Computed values

rev-vdW-DF2//r2SCAN+rVV10 run on B2H6 adsorbed on bare α-quartz SiO2(0001), closed by siloxane bridges, coverage 0.70 per nm², intact (remark: not checked against measurements) finished: adsorption energy (negative if bound) = -0.24 eV
rev-vdW-DF2//r2SCAN+rVV10 run on HCl adsorbed on bare Si0.5Ge0.5(100), with buckled dimers (p(2×2)), coverage 0.82 per nm², intact (remark: the same calculation in r2SCAN+rVV10 missed its lab check; one random arrangement of the alloy; at best metastable, as a reacted form is lower in r2SCAN+rVV10) finished: adsorption energy (negative if bound) = -0.35 eV
optB88-vdW//rev-vdW-DF2 run on SiCl4 adsorbed on the Ru(0001) surface (remark: the same calculation in rev-vdW-DF2 missed its lab check) finished: adsorption energy (negative if bound) = -0.63 eV, formation energy (against HCl(g), SiH4(g) and H2(g)) = -3.89 eV
rev-vdW-DF2//r2SCAN+rVV10 run on acetylacetone (enol) adsorbed on bare monoclinic HfO2(001), 0.95 intact molecules per nm² (remark: the surface is metastable, as it has a lower form; at best metastable, as a reacted form is lower in r2SCAN+rVV10; a bond of the surface opens) finished: adsorption energy (negative if bound) = -2.30 eV